bond-breaking step that turns adsorbed Ti(CH3) into adsorbed Ti(CH2) plus hydrogen adatom on Si/Ti-terminated Ti5Si3(0001)
functional: harmonic transition-state theory on r²SCAN+rVV10//rev-vdW-DF2
remark: the same calculation in rev-vdW-DF2 missed its lab check on barriers; run without spin, with rev-vdW-DF2's change with spin added; the program warned about an electronic state
log10 of the rate constant of the forward reaction in s⁻¹ at 200 °C: 5.2
log10 of the rate constant of the forward reaction in s⁻¹ at 300 °C: 6.4
log10 of the rate constant of the forward reaction in s⁻¹ at 400 °C: 7.4
log10 of the site-normalized backward rate constant in s⁻¹ at unit coverages, 300 °C: -2.4

Rh(CH3C(O)CHC(CH2)O)(acac) dissociation to Rh(acac) + CH3C(O)CHC(CH2)O (all species adsorbed on Rh(100)), acac: acetylacetonate
functional: harmonic transition-state theory on r²SCAN+rVV10//rev-vdW-DF2
remark: the same calculation in rev-vdW-DF2 missed its lab check on barriers; DFT didn't follow the whole path
log10 of the rate constant of the forward reaction in s⁻¹ at 200 °C: 0.4
log10 of the rate constant of the forward reaction in s⁻¹ at 300 °C: 2.7
log10 of the rate constant of the forward reaction in s⁻¹ at 400 °C: 4.4
log10 of the site-normalized backward rate constant in s⁻¹ at unit coverages, 300 °C: -0.1